Formula	Case	Theory	Mean length of the Pt-Pt bonds anchoring it to the surface, before the kick [Å]	Bader charge on the kicked Pt atom before the kick [e]	Average QTAIM charge of the Pt atoms directly bonded to it before the impulse [e]
clean Pt(110) surface	recoil ejection of Pt from the surface, surface-normal outward recoil of the topmost Pt (7 Pt-Pt bonds to the surface), lateral cell 0.87 nm², 0 K	r²SCAN	2.71	-0.03	0.00